Computed values

rev-vdW-DF2 run on Bi2In4Se9 (P-1) (remark: doubtful) finished: hole effective mass (harmonic mean over directions) = 0.409 m₀
DFT-PBEsol run on WLiNa2O3H3 (R3) (remark: doubtful) finished: hole effective mass (harmonic mean over directions) = 7.916 m₀
HLE16 run on MgPb3S4 (P4/mmm) finished: hole effective mass (harmonic mean over directions) = 0.239 m₀
DFT-r2SCAN run on strontium stannate (Imma) (remark: doubtful) finished: hole effective mass (harmonic mean over directions) = 1.667 m₀
DFT-r2SCAN run on Sc3Ra2BaSi3H3 (R3) (remark: doubtful) finished: hole effective mass (harmonic mean over directions) = 1.178 m₀
DFT-PBEsol run on ZnMnF4 (C2/c) (remark: doubtful) finished: hole effective mass (harmonic mean over directions) = 3.740 m₀
DFT-PBEsol run on yttrium sesquisulfide (Fddd), (001)-plane biaxial strain: +1% finished: hole effective mass (harmonic mean over directions) = 0.554 m₀, strain-induced change in total energy = 1.313 meV atom⁻¹, mean in-plane stress σ∥ (positive = tensile) = 1.005 GPa
N12 run on Ga4B3N6P (R3m) finished: hole effective mass (harmonic mean over directions) = 0.408 m₀